Simulation summary

At the r2SCAN+rVV10 level, the Nb$_{3}$Si(100)/Pt(111) interface shows a work of separation of 5.40 J/m², a shortest distance across of 2.37 Å and a contact potential of -2.13 eV.

According to r2SCAN+rVV10, the HfSiS(001)/Cr$_{3}$C(001) interface has a work of separation of 2.55 J/m², a shortest distance across of 2.17 Å and a contact potential of 0.30 eV.

According to r2SCAN+rVV10, the SrCN$_{2}$(01-12)/hexagonal GaN(11-20) interface has a work of separation of 0.91 J/m², a shortest distance across of 2.07 Å and an interface dipole of -1.80 eV.

At the r2SCAN+rVV10 level, the LaGaO$_{3}$(110)/Nb$_{2}$O$_{5}$(100) interface shows a work of separation of 1.61 J/m², a shortest distance across of 2.11 Å and an interface dipole of -2.12 eV.